1. gaseous CrH⁻, quintet, anion of: chromium monohydride: ωB97X-D3(BJ) (remark: a ground state's spin is unsure) interatomic distance d(Cr-H) 1.742 Å